First-principles data

Compound & System & Functional & Remark & Calculated band gap of the undoped host [eV] \\
\hline
GaAs:C (F-43m, N_C = 3.4×10²⁰ cm⁻³, 1.56% of As sites) & periodic array of neutral dopants, at the undoped r2SCAN lattice, no spin-orbit coupling & LAK on r2SCAN geometries & not checked against measurements & 1.416 \\
InP:Mg (F-43m, N_Mg = 3.1×10²⁰ cm⁻³, 1.56% of In sites) & periodic array of neutral dopants, at the undoped r2SCAN+rVV10 lattice, no spin-orbit coupling & TASK on r2SCAN geometries & not checked against measurements & 1.814 \\
Si3Ge (P-4m2) with C on 0.694% of the Si sites (2.5×10²⁰ cm⁻³) & ordered alloy, periodic array of neutral dopants, site beside 4 Si, at the undoped r2SCAN lattice, site symmetry -42m, no spin-orbit coupling & LAK on r2SCAN geometries & not checked against measurements & 0.929 \\
bulk Ge (Fd-3m) containing C_Ge defects at a site fraction of 1.85% (8.1×10²⁰ cm⁻³) & periodic array of neutral dopants, at the undoped r2SCAN lattice, no spin-orbit coupling, conduction band edge taken at L & TASK on r2SCAN geometries & not checked against measurements; the band edge that is followed isn't the host's outermost in this method & 0.786 \\